compound & space group & system & theory & calculated band gap [eV] & lab value \\
\hline
tetragonal NaAgC$_2$ & P4/mmm & - & DFT (PBEsol) & 0.88 & - \\
trigonal GaBP$_2$ & P3m1 & +2.4% equibiaxial strain in (10$\bar{1}$0), other strain components zero & WC & 0.15 & - \\
monoclinic La$_6$AsP$_2$Sb$_3$ & C2/m & - & r2SCAN meta-GGA & 0.00 & - \\
rhombohedral Li$_4$RaSb$_2$ & R$\bar{3}$m & -0.5% (0001) biaxial strain & HSEsol & 0.93 & - \\
tetragonal Hf$_5$Ni & P4/mmm & - & PBEsol+SOC & 0.00 & - \\
orthorhombic WO$_3$ & Pbcn & +0.5% [100] uniaxial strain & HSE06 hybrid DFT & 2.79 & unstrained WO3 (P21/c): band gap 2.7 eV (indirect) \\
monoclinic BaP$_3$ & P2$_1$/c & - & HSE06 hybrid DFT & 2.12 & - \\
monoclinic BaCN$_2$ & C2/m & - & DD-RSH-CAM & 5.39 & - \\
Hg3STe2 & Imm2 & - & WC & 0.00 & - \\
monoclinic Zn$_3$Sn$_2$SiP$_6$ & C2 & - & r2SCAN meta-GGA & 0.97 & - \\
tetragonal YAgAu$_2$ & P4/mmm & at the lattice parameters of YRhAu$_2$ & TM & 0.00 & - \\
cubic double perovskite Sr$_2$AlNbO$_6$ & - & +3% equibiaxial strain in (111), other strain components zero & rSCAN & 3.29 & - \\
tetragonal Ti$_2$SiC & P4/mmm & -1% [100] uniaxial strain & DFT (PBEsol) & 0.00 & - \\
tetragonal La$_3$ZnCd$_2$ & P4/mmm & at the lattice parameters of La$_3$ZnIn$_2$ & PBEsol+SOC & 0.00 & - \\
orthorhombic Nb & Fddd & pressurized to 9 GPa & AM05 & 0.00 & Nb (Im-3m) at ambient pressure: band gap 0 eV (a metal, no gap) \\
SnGe & F-43m & at 0.5 GPa & HSE06 hybrid DFT & 0.00 & - \\